Simulation summary

## transition state for the gas-phase protolysis reaction Al(C2H5)3 + HBr → Al(C2H5)2Br + C2H6, along the singlet reaction coordinate
ωB97X-D3(BJ) results
magnitude of the imaginary wavenumber: 413 cm⁻¹
Hirshfeld charge of the first reactant fragment: -0.07 e

## the aqueous cleavage of the Si-N bond of SiF3-NHSiF3 (a cluster model of silicon nitride) by F⁻, 3 further explicit waters, etchant at 1 mol/L, associative path
ωB97M-V/C-PCM//B3LYP-D4 results
remark: this method missed its lab check; ωB97M-V's Si-N barriers are far below those from measured etch rates
ΔG‡(25 °C, largest rise from reactants or any earlier minimum): 57.7 kJ/mol
log10 of the pseudo-first-order Eyring rate constant per bond in s⁻¹ at 25 °C and 1 mol/L etchant: 2.7

## TiC (Fm-3m), N trapped at a vacancy of Ti, N next to 5 Ti, host C displaced off the lattice sites
RPBE on rescaled r2SCAN geometries results
remark: not checked against measurements; the lowest interstitial has a host atom off its site, which may take a high barrier to reach; in the undisturbed crystal it would dissolve less, bind to vacancies much more strongly and perhaps move faster; the lone vacancy reconstructs, with host C displaced off the lattice sites
ZPE-uncorrected E_bind(N_i–vacancy) with attraction taken as positive: 2.81 eV
N–vacancy binding energy (relative to interstitial N, positive for attraction, with r2SCAN ZPE correction): 2.81 eV

## aqueous cleavage of the B-O bond of BF2-OSi(OH)3 (a cluster model of borosilicate glass) by F⁻ with NH4⁺, 3 more waters included explicitly, 1 mol dm⁻³ etchant with its components already associated, proceeds associatively
ωB97M-V/SMD//B3LYP-D4 results
remark: this method missed its lab check
contribution of the gas-phase electronic energy to Δ‡G at T = 25 °C: 82.1 kJ/mol
continuum solvation contribution to the Gibbs energy of activation at 25 °C: 30.2 kJ/mol
zero-point vibrational energy (ZPVE) contribution to the Gibbs energy of activation at 25 °C: -5.1 kJ/mol
thermal enthalpy part of the Gibbs energy barrier at 25 °C: -1.8 kJ/mol
entropic contribution (−TΔS‡) to the Gibbs free energy of activation at 25 °C: 2.0 kJ/mol

## OH-terminated amorphous Al2O3 (7.2 OH nm⁻²), C atom (bonded to O and 2 C; one of 2 alike) of intact adsorbed 2,2,6,6-tetramethyl-3,5-heptanedione (enol), surface coverage 0.45 nm⁻²
PBEsol ΔSCF on r2SCAN+rVV10 geometries results
remark: not checked against measurements; one small patch, and a learned potential made the glass; the surface is metastable, as it has a lower form; less sure, as electrons probably drifted into a level that the hole pulls down
core-level C 1s binding-energy shift (relative to C bonded to O and 2 C in gaseous Hthd, a mean over 2 such atoms): 0.28 eV

## surface reaction SiH2Cl2* → SiHCl2* + H* on the (100) face of δ-Ni2Si (lattice axes ordered b < a < c) with Ni termination and 22.9 preadsorbed Ni per nm², simulation cell of 1.05 nm² in the surface plane
optB88-vdW//rev-vdW-DF2 results
remark: not checked against measurements; an adsorbed state may be short-lived; it may split as it lands
reaction energy for separately adsorbed reactants and products: -1.76 eV

## amorphous InGaZnO4, O atom (bonded to 2 In and 1 Ga; 3.53 Å from the defect) at an O vacancy holding two H (charge 0; as one H on metal and a hydroxyl; the missing O was bonded to 3 In; nearest metals In at 2.0 Å, In at 2.2 Å, In at 2.3 Å, Zn at 3.0 Å and In at 3.2 Å)
LAK on r2SCAN geometries results
remark: such values missed their lab check; a learned potential made the glass; includes a lasting rearrangement of the glass
nuclear quadrupole coupling constant C_Q of ¹⁷O: 5.05 MHz

## hydroxylated monoclinic HfO2(-111), with 2.3 terminal OH, 2.3 bridging OH and 2.3 H2O per nm², surface Hf atom (bonded to 6 O; 2.3 Å below the adsorbate-free surface's top heavy atom) beside intact adsorbed Hf(NMe2)4, coverage 0.76 per nm²
r2SCAN ΔSCF on r2SCAN+rVV10 geometries results
remark: its lab check passed, but had no case like this; at best metastable, as a reacted form is lower; a bond of the surface opens; less sure for a transition metal in a compound
Hf 4f7/2 binding energy shift relative to the substrate peak: 0.05 eV
Hf 4f7/2 CLS in the initial-state approximation, relative to the substrate peak: 0.04 eV
relaxation contribution to the Hf 4f7/2 chemical shift with respect to the substrate peak: 0.01 eV

## β-PbF2(111), reaction Pb* + 2 F* + PMe3(g) → Pb vacancy + PbF2(PMe3)(g) at a top Pb atom (originally bonded to 7 F), 1.35 nm² cell
r2SCAN+rVV10 results
remark: not checked against measurements; the vacancy's form may be peculiar to r2SCAN+rVV10
ΔE_overall per atom removed: 1.79 eV

## H-terminated Ge(111) (one H per top Ge) with 21.7 O per nm² adsorbed, reaction O(g) → O(surface), lateral cell area of 1.25 nm²
r2SCAN+rVV10 results
remark: this method missed its lab check on metals; a rebuilt layer, which a real surface needn't reach
ΔEr averaged over coverage from 0 to this value: -5.48 eV

## grain-boundary Ru in fcc Cu (Σ17 symmetric tilt, (410) plane, [001] axis), solute swapped for a Cu atom 3.2 Å from the plane of the boundary, one per 0.79 nm² of boundary area
r2SCAN meta-GGA results
remark: this method missed its lab check
impurity segregation energy with respect to the substitutional position in bulk Cu (negative = attractive): 0.03 eV

## amorphous In2O3, O atom (bonded to 4 In; 3.14 Å from the defect) at an O vacancy with one H 2.1 Å away (charge -1; as H on metal; the missing O was bonded to 3 In; the metals nearest to the vacant site are In at 1.6 Å, In at 1.8 Å, In at 2.1 Å, In at 3.6 Å and In at 3.8 Å)
LAK on r2SCAN geometries results
remark: such values missed their lab check; a learned potential made the glass; it may ionize in a larger cell; metals trap two of the electrons, and in HSE06 such forms are almost never as stable as charge +1
nuclear quadrupole coupling constant C_Q of ¹⁷O: -3.22 MHz